## ZrTi2Pt (space group Ama2)
PBEsol results
average volume per atom: 16.9 A^3/atom